Simulation summary

rev-vdW-DF2 gives AlH₃I adsorbed on Al/Cu-terminated θ-CuAl₂(101) an intramolecular Al–I bond length of the adsorbed species of 2.68 Å.